DFT results

tetragonal RhPdNi2Ge2 (space group P4mm), neutral missing rhodium atom, 24-atom cell, from the pure elements by DFT-LDA (remark: doubtful: it includes the strain energy of another functional's geometry) → formation energy 1.20 eV
monoclinic Nb2TiC3 (space group C2/m), neutral titanium on the niobium site (site 2 of 3), 36-atom cell, from the pure elements by HSE06 hybrid DFT (remark: doubtful: it includes the strain energy of another functional's geometry) → formation energy -0.66 eV
triclinic Y6GeP2Se3 (space group P-1), neutral missing selenium atom (site 1 of 2), 36-atom cell, from the pure elements by SOGGA (remark: doubtful: it includes the strain energy of another functional's geometry) → formation energy 4.31 eV
cubic MnPd7 (space group Fm-3m), neutral interstitial hydrogen atom, 32-atom cell, Pd-rich by DFT (PBEsol) (remark: not the ground state) → formation energy -0.22 eV
cubic Zr6PtPd (space group Pm-3), neutral missing platinum atom, 32-atom cell, from the pure elements by r²SCAN+SOC → formation energy 5.09 eV
hexagonal RbAmCO5 (space group P63/mmc), neutral missing oxygen atom (4-fold site), 48-atom cell, from the pure elements by HSE06 hybrid DFT (remark: doubtful: it includes the strain energy of another functional's geometry) → formation energy 2.10 eV
tetragonal Ti2TaSn (space group P42/mmc), neutral tantalum on the tin site, 32-atom cell, from the pure elements by HSE06 hybrid DFT (remark: doubtful: it includes the strain energy of another functional's geometry) → formation energy -0.04 eV
BaPdTe (space group P-6m2), neutral Ba vacancy (site 2 of 2), 36-atom cell, from the pure elements by r²SCAN-L (remark: doubtful: it includes the strain energy of another functional's geometry) → formation energy 3.54 eV
rhombohedral MgY3Sc3Se8 (space group R-3m), neutral missing scandium atom, 30-atom cell, from the pure elements by HSE06 hybrid DFT (remark: doubtful: it includes the strain energy of another functional's geometry) → formation energy 1.22 eV
Ti4NbCN4 (space group I4/mmm), neutral N vacancy (next to 6 Ti), 50-atom cell, from the pure elements by r2SCAN meta-GGA → formation energy 2.94 eV
monoclinic CrAuSe4 (space group P2/m), neutral missing selenium atom (next to 2 Cr and 1 Se), 24-atom cell, from the pure elements by r²SCAN+rVV10 (remark: doubtful: it includes the strain energy of another functional's geometry) → formation energy 1.54 eV
trigonal Ni2AgTe3 (space group P-3m1), neutral missing silver atom, 36-atom cell, from the pure elements by MACE-MPA-0 (machine-learned potential) → formation energy 0.13 eV
tetragonal Ga2Al (space group P4/mmm), neutral interstitial aluminum, 54-atom cell, Ga-rich by r²SCAN+SOC (remark: doubtful: it includes the strain energy of another functional's geometry) → formation energy 0.43 eV
monoclinic Mg3In2SnO8 (space group Cm), neutral magnesium on the indium site (site 1 of 2), 28-atom cell, from the pure elements by DFT-LDA (remark: doubtful: it includes the strain energy of another functional's geometry) → formation energy -0.05 eV
tetragonal Y2NiAl4Si2 (space group I4/mmm), neutral nickel on the silicon site, 36-atom cell, from the pure elements by r2SCAN meta-GGA (remark: doubtful) → formation energy 0.10 eV
tetragonal Sr4Fe3IrSi4 (space group P-4m2), neutral missing iron atom (site 3 of 3), 24-atom cell, from the pure elements by DFT-LDA (remark: doubtful: it includes the strain energy of another functional's geometry) → formation energy 1.33 eV